DFT results

DFT-HSE06 gives a Cd_In center in Zr4InGe (zirconium indium germanide) (P4/mcc, tetragonal) (x_Cd = 12.5%) (remark: doubtful) a N(E) within ~0.4 eV of EF of 0.640 states/eV per atom.

DFT-HSE06 predicts that the (110) surface of Ru4PdSi5 (ruthenium palladium silicide) (P4/mmm, tetragonal) (slab thickness = 8.3 Å) has a work function of 4.99 eV.

rMS-RPBEl predicts that the (110) surface of Ir4RhAl5 intermetallic (P4/mmm, tetragonal) (slab thickness = 8.5 Å) (remark: doubtful: it includes the strain energy of another functional's geometry) has a surface formation energy of 2.15 J/m².

DFT (LDA) predicts that a B_C center in chromium gallium carbide MAX phase (P6_3/mmc, hexagonal) (x_B = 12.5%) has a N(E) within ~0.4 eV of EF of 0.890 states/eV per atom.

HISS predicts that the (010) surface of CsPbAs (cesium lead arsenide) (R3m, rhombohedral) (slab thickness = 10.9 Å) has a calculated energy gap of 1.03 eV.

PET-OMAD-S (machine-learned potential) predicts that CsZnAs (cesium zinc arsenide) (P4/nmm, tetragonal) has an average volume per atom of 27.4 A^3/atom.

DFT-HSE06 gives a Sb_Y center in 2H delafossite YCuO2 (1 of 8 replaced) a calculated largest energy gap near the Fermi level of 3.373 eV and a calculated HOMO-LUMO energy gap ΔEHL of 3.373 eV. Experimentally, undoped YCuO2 (phase not stated) has an optical gap of 3.5 eV.

DFT-r2SCAN predicts that the (110) surface of TaNiAl2 intermetallic (P4/mmm, tetragonal) (slab thickness = 6.0 Å) has a N(E) within ~0.2 eV of EF of 0.618 states/eV per atom.

DFT-r2SCAN gives an Ir_Si center (site 1 of 2) in keatite (silicon dioxide) (P4_32_12, tetragonal) (1 of 12 replaced) (remark: doubtful: the run may have ended in a false, metastable or unconverged electronic or spin state) a M_tot per cell of 1 Bohr magnetons and a maximum local spin moment of 0.487 Bohr magnetons.

DFT-r2SCAN gives Rb2CuAuIBr5 (Fmm2) a formation energy from the elements of -1.12 eV atom⁻¹.

r²SCAN+SOC gives Ca2LaAu2 (P4/mbm) (remark: doubtful: it includes the strain energy of another functional's geometry) a formation energy from the elements of -0.72 eV atom⁻¹.

DFT-PBEsol gives MgY2Rh3 intermetallic (P-3m1, trigonal) a N(E) within ~0.4 eV of EF of 0.351 states/eV per atom, a GH of 47.73 GPa, a Young's modulus E in the Hill approximation of 126.6 GPa, an elastic stiffness constant C11 of 186.1 GPa, an elastic stiffness constant C12 of 91.33 GPa and an elastic stiffness constant C13 of 87.89 GPa.

DFT (LDA) gives ε-tetramanganese nitride a total magnetic moment per atom of 2.22 μ_B/atom. Measurements on it find a saturation moment per atom of 0.2 μB.

MACE-MPA-0 (machine-learned potential) predicts that TiRuFeAl intermetallic (F-43m, cubic) has a formation energy from the elements of -0.60 eV atom⁻¹.

rVV10 predicts that an ultrathin sheet of VSn2S5Se (Cm, monoclinic) (2 ML) (remark: doubtful) has a work function of 6.10 eV.

DFT-r2SCAN predicts that the (10-10) surface of Fe2Co intermetallic (P-3m1, trigonal) (slab thickness = 10.3 Å) has a surface formation energy of 2.90 J/m².

DFT-PBEsol predicts that the (0001) surface of Pd3In intermetallic (P6_3/mmc, hexagonal) (slab thickness = 6.8 Å) has a surface formation energy of 1.43 J/m².

GAM gives a Mn_Fe center in iron trifluoride (FeF3) (I4_1/amd, tetragonal) (1 of 8 replaced) a M_tot per cell of 1 Bohr magnetons and a maximum local spin moment of 4.168 Bohr magnetons.

DFT-HSE06 gives the (100) surface of CaMnIrGe2 (calcium manganese iridium germanide) (I-4m2, tetragonal) (slab thickness = 4.0 Å) a work function of 3.55 eV.

MACE-MPA-0+D3(BJ) (machine-learned potential) predicts that BaSr2O3 (Immm) has a wavenumber of the lowest-lying optical phonon at the Brillouin zone centre (negative if imaginary) of 81.93 1/cm.

DFT-HSE06 gives a Bi_Ta center (7-fold site) in Ta3B4 (tantalum boride) (Immm, orthorhombic) (1 of 15 replaced) a N(E) within ~0.4 eV of EF of 0.232 states/eV per atom.

DD-r²SCANH gives titanium orthosilicate (TiSiO4) (F-43m, cubic) a calculated largest energy gap near the Fermi level of 8.697 eV and a calculated HOMO-LUMO energy gap ΔEHL of 8.697 eV.

HSEsol gives the (010) surface of Be2CdSe3 (beryllium cadmium selenide) (Fdd2, orthorhombic) (slab thickness = 11.6 Å) a calculated energy gap of 3.26 eV.

r²SCAN+D3(BJ)-ATM predicts that the (010) surface of Mg5VO6 (magnesium vanadium oxide) (C2/m, monoclinic) (slab thickness = 9.0 Å) (remark: doubtful) has a total magnetic moment per atom of 0.25 μ_B/atom.